Simulation summary

Calculations on NbMoTe4 (P-3m1) with PBEsol yield a theoretical band gap of 0.00 eV.
With rev-vdW-DF2, we obtain for CuSn3O4 (P4mm) (+1% biaxial strain in the (001) plane) a volume of 16.8 Å³ per atom.
Calculations on FeNi9Zn2 (P4/mmm) (-3% biaxial strain in the (001) plane, other dimensions held) with r²SCAN yield a density of states within about 0.4 eV of the Fermi level of 0.698 states/eV per atom, a spin polarisation near the Fermi level of -46.16 % and a largest spin moment on one atom of 2.994 μB.
Calculations on C6H4BClF3PO2 (C2/c) with rVV10 (remark: doubtful) yield a hole mass (harmonic mean over directions) of 5.657 m_e.
With SevenNet-0 (machine-learned potential), we obtain for Na4CdAs2 (R-3m) (-1.2% biaxial strain in the (0001) plane) an energy relative to the unstrained cell of 0.873 meV/atom and a mean in-plane stress, positive in tension of -0.405 GPa.
With vdW-DF3-opt2, we obtain for carbon (C) (I4/mmm) (remark: doubtful: the cell is unstable against strain in DFT) an elastic constant C11 of -102.5 GPa, an elastic constant C12 of 630.5 GPa, an elastic constant C13 of -9.17 GPa, an elastic constant C33 of 125.9 GPa and an elastic constant C44 of -17.05 GPa.
With SCAN, we obtain for cadmium metaborate (CdB2O4) (Cccm) an onset of strong absorption (10 per μm) of 5.540 eV, a reflectance at 589 nm of 8.154 %, a refractive index at 589 nm of 1.799, an extinction coefficient at 589 nm of 0.000, a refractive index at 193 nm of 2.055 and an extinction coefficient at 193 nm of 0.299.
With PET-OMat-S (machine-learned potential), we obtain for In3GaP4 (Amm2) (+2.25% biaxial strain in the (001) plane, other dimensions held) a lowest optical phonon at the zone centre (negative if imaginary) of 54.79 cm⁻¹.
Calculations on YScH2ClI3 (P3m1) with MACE-MPA-0+D3(BJ) (machine-learned potential) yield a formation energy of -1.52 eV per atom.
With PBEsol, we obtain for Zn2BiSbO6 (R-3) a formation energy of -1.44 eV per atom.
With PBEsol, we obtain for ordered WGe0.75Si1.25 (Cm) (+2.4% biaxial strain in the (010) plane) a volume of 14.5 Å³ per atom.
With PET-OMAD-S (machine-learned potential), we obtain for Cd2Hg2ZnSe5 (I-4m2) (+2% uniaxial strain along [001]) a volume of 27.2 Å³ per atom.